* H4GeNI3 (space group R3): HSE06+D3 onset of strong absorption (10 per μm) 2.855 eV, reflectance at 589 nm 17.02 %, refractive index at 589 nm 2.404, extinction coefficient at 589 nm 0.006, refractive index at 193 nm 1.780, extinction coefficient at 193 nm 0.958
* Sb2S3 (space group P21/m): r²SCANh onset of strong absorption (10 per μm) 1.926 eV, reflectance at 589 nm 45.86 %, refractive index at 589 nm 5.017, extinction coefficient at 589 nm 0.930, refractive index at 193 nm 1.352, extinction coefficient at 193 nm 2.051 [measured: Sb2S3 (amorphous): refractive index = 3.148 (at 633 nm, ellipsometry)]